{"formula": "B2AsP", "sg": "P-4m2", "xc": "GFN1-xTB (tight binding)", "bulk modulus [GPa]": 160}